| compound | symmetry | system | method | remark | electron effective mass [m0] |
|---|---|---|---|---|---|
| ScHSSe | Cmc21 | +3% biaxial strain in the (010) plane, other dimensions held | rev-vdW-DF2 | - | 1.11 |
| HfZr3O8 | C2/m | on the lattice of HfTi3O8 | r2SCAN meta-GGA | doubtful: a control may not isolate what it is meant to, or may not be quite as described | 0.68 |
| HfNF | R-3m | - | DFT (PBEsol) | doubtful: two programs disagree under PBEsol | 1.00 |
| CSe2 | Pa-3 | - | mBJ | - | 2.12 |